compound  system  method  remark  N-H distance of the newly formed bond in the product [Å]
Si$_{3}$N$_{4}$(0001) (β phase) covered by NH$_{2}$ at 6.0 per nm² and NH at 6.0 per nm²  etch step (*N)SiF3 + H2O(g) + H2O(g) → *NH + H2O(g) + SiF3(OH)(g) (H2O breaking the last Si-N back bond, with a second H2O as the proton's relay; once the site has reacted with 2 HF; the site also has a dative bond), simulation cell with a 1.50 nm² cross-section parallel to the surface  r2SCAN+rVV10  other bonds change too; the reference surface relaxed to a lower form  1.01